DFT results

the reaction Rh(cod)(Cp)* → Rh(Cp)* + cod* on Rh(211) precovered with 7.9 O per nm², 1.78 nm² cell, cod: 1,5-cyclooctadiene by harmonic transition-state theory on rev-vdW-DF2 (remark: this method missed its lab check on clean surfaces' barriers; DFT didn't follow the whole path; may be too fast, as any rise to the separated fragments isn't counted) -> log10 γ (reaction probability per gas-phase collision with the surface, no blocking by the layer, 300 °C) -4.5
reaction Mo((CH3)3CN)2(N(CH3)2)2* → Mo((CH3)3CN)2(CH3NCH2)(N(CH3)2)* + H* on Mo(321) precovered with 9.0 NH per nm², lateral cell area: 1.67 nm² by harmonic transition-state theory on optB88-vdW//rev-vdW-DF2 (remark: the same calculation in rev-vdW-DF2 missed its lab check on clean surfaces' barriers; the layer rearranges into a higher form than its reference, and a lower one may exist; the search may have missed a lower arrangement of the layer; any barrier to entering the layer is left out; may be too fast, as any rise to the separated fragments isn't counted) -> log10 γ (reaction probability per gas-phase collision with the surface, no blocking by the layer, 300 °C) 0.0
the reaction (CH3)2NNH2* → CH3N(CH2)NH2* + H* on Ru(0001) precovered with 1.3 hfac per nm², 1.59 nm² cell, hfac: hexafluoroacetylacetonate by harmonic transition-state theory on optB88-vdW//rev-vdW-DF2 (remark: the same calculation in rev-vdW-DF2 missed its lab check on clean surfaces' barriers; any barrier to entering the layer is left out; may be too fast, as any rise to the separated fragments isn't counted) -> log10 γ (reaction probability per gas-phase collision with the surface, no blocking by the layer, 300 °C) 0.0
the reaction Ir(EtCp)(chd)* → Ir(cyclo[CH2CHCHCHCHCH])(EtCp)* + H* on Ir(111) precovered with 1.2 (EtCp) per nm², 1.61 nm² cell, chd: 1,3-cyclohexadiene by harmonic transition-state theory on optB88-vdW//rev-vdW-DF2 (remark: the same calculation in rev-vdW-DF2 missed its lab check on clean surfaces' barriers; any barrier to entering the layer is left out; may be too fast, as any rise to the separated fragments isn't counted) -> log10 γ (reaction probability per gas-phase collision with the surface, no blocking by the layer, 300 °C) -0.1